Simulation summary

r²SCAN+U gives Rb3Mo2O8 [C2/c, #15] (remark: the magnetic order is undecided) a largest local moment of 0.43 Bohr magnetons, a magnetic polarization J of 0.05 T and a ferromagnetic stabilization energy relative to the lowest competing magnetic order of 0.0 meV per magnetic atom.
G0W0 from r²SCAN gives AlS [P63/mmc] a computed G0W0+SOC direct band gap of 3.75 eV and a computed energy of the minimum direct gap above E_g in G₀W₀ with SO coupling of 0.97 eV.
DFT-r2SCAN predicts that LaY3Ge3 [R3c, #161] has a shear modulus of 40 GPa and a modulus of elasticity in tension of 99 GPa.
r²SCAN+rVV10 gives the (21-31) surface of Th5Bi3 [P63/mcm, #193] a vacuum work function of 3.41 eV.
PBEsol, at the ground state's structure predicts that KGd(CO3)2 [C2/c] has an estimated depth of the Ce³⁺ 5d level below the conduction band edge of 0.70 eV.
HSE06+D3 gives NiTi6S14 [R-3] a total magnetic moment per atom of 0.00 μ_B/atom.
DFT-r2SCAN predicts that PdSe [P42/m] has a formation energy from the elements of -0.39 eV atom⁻¹.
r²SCAN+rVV10 predicts that elpasolite Cs2NaScBr6 has a total magnetic moment per atom of 0.00 μ_B/atom.